Calculated properties

compound; space group; method; Voigt–Reuss–Hill shear modulus [GPa]; isotropic Young's modulus in the Voigt–Reuss–Hill (VRH) scheme [GPa]; C11 [GPa]; C12 [GPa]; C44 [GPa]; VRH Poisson's ratio
MgCdIn4Se8; F-43m; PET-OMAD-S (machine-learned potential); 10.82; 30.51; 67.69; 50.77; 12.76; 0.410